First-principles data

yttrium scandium phosphide Y2ScP2 (P4/mbm, #127) | r²SCAN | second-order elastic constant C11: 164 GPa | second-order elastic constant C12: 55.4 GPa | second-order elastic constant C13: 52.3 GPa | second-order elastic constant C33: 174 GPa | second-order elastic constant C44: 65.3 GPa | second-order elastic constant C66: 65.1 GPa
Ca6PdAg3 intermetallic (P2_1/m, #11) | r²SCAN | V_zz(Pd): 5.60 ×10²¹ V/m² | asymmetry parameter η of the Pd EFG tensor: 0.38 | magnitude of the Pd quadrupole coupling constant: 89.4 MHz | frequency of the uppermost Pd NQR line: 26.1 MHz